{"compound": "a bilayer of GaSe-type GaInS2 (S-Ga-In-S from the bottom) on GaSe in AbbA BaaB stacking", "system": "sites lettered from the bottom, anions in capitals, strained to a common lattice", "method": "rev-vdW-DF2", "remark": "not checked against measurements", "valence-band maximum (VBM) vs. vacuum above the slab [eV]": -6.205, "conduction band minimum relative to the top vacuum level [eV]": -4.949}
{"compound": "In2S3/In2S3 bilayer with α-In2Se3-type layers, octahedral sides outward and stacking sequence AcBbA BcCaB", "system": "biaxial strain ε = +2%, site order: bottom to top, uppercase = anion", "method": "rev-vdW-DF2", "remark": "not checked against measurements; a layer's own planes slip at some shifts, so it may keep its form only by symmetry", "valence-band maximum (VBM) vs. vacuum above the slab [eV]": -7.225, "conduction band minimum relative to the top vacuum level [eV]": -6.410}
{"compound": "a bilayer of H-MoSTe (S-Mo-Te from the bottom) on H-MoSTe (Te-Mo-S from the bottom) in AbA CbC stacking", "system": "sites lettered from the bottom, anions in capitals", "method": "HSE06 on r²SCAN+rVV10 geometries", "remark": "not checked against measurements", "Ev(Γ) vs. top-surface vacuum level [eV]": -3.930, "layer-projected weight of the valence band maximum (VBM) on layer 1 from the bottom [%]": 50, "layer-projected weight of the valence band maximum (VBM) on layer 2 from the bottom [%]": 50, "CBM energy at the K point referenced to the top-surface vacuum level [eV]": -3.235, "layer 1 character of the conduction-band minimum (bottom layer = 1) [%]": 50, "layer 2 character of the conduction-band minimum (bottom layer = 1) [%]": 50}
{"compound": "monolayer of GaInS3 adopting the α-In2Se3 structure, layer sequence S–In–S–Ga–S from top to bottom", "system": "reversed form (fourfold metal above) on the polar form's lattice, polar form being the one with its fourfold metal below", "method": "HSE06 on r²SCAN+rVV10 geometries", "remark": "not checked against measurements", "VBM with respect to the top-side vacuum level (at 0.36 of the way from Γ to M) [eV]": -6.260, "conduction band minimum at Γ relative to the top vacuum level [eV]": -3.743}
{"compound": "monolayer of SnS-type Ge2STe whose upper sublayer holds Ge and S and whose lower sublayer holds Ge and Te", "system": "optimized from a polar starting geometry", "method": "r2SCAN", "remark": "not checked against measurements; another form is lower than the polar one", "valence-band maximum (VBM) vs. vacuum above the slab [eV]": -4.758, "conduction band minimum relative to the top vacuum level [eV]": -3.362}
{"compound": "vdW heterobilayer (top layer MgBr2, bottom layer GaSe, parallel orientation, AbbA CaB stacking)", "system": "stacking sequence read from the bottom up, capital letters denote anions, lattice-matched by strain", "method": "rev-vdW-DF2", "remark": "not checked against measurements", "valence-band maximum (VBM) vs. vacuum above the slab [eV]": -5.824, "conduction band minimum relative to the top vacuum level [eV]": -4.069}
{"compound": "bilayer of HfSSe (S-Hf-Se from the bottom) in AbC BaC stacking", "system": "sites labeled bottom to top, uppercase for anions and lowercase for cations", "method": "optB86b-vdW", "remark": "not checked against measurements", "valence-band maximum (VBM) vs. vacuum above the slab [eV]": -5.859, "conduction band minimum relative to the top vacuum level [eV]": -5.221}
{"compound": "HfSSe (Se-Hf-S from the bottom) on GaSe bilayer in AbbA BaC stacking", "system": "stacking sequence read from the bottom up, capital letters denote anions, lattice-matched by strain", "method": "rev-vdW-DF2", "remark": "not checked against measurements", "valence-band maximum (VBM) vs. vacuum above the slab [eV]": -5.895, "conduction band minimum relative to the top vacuum level [eV]": -5.132}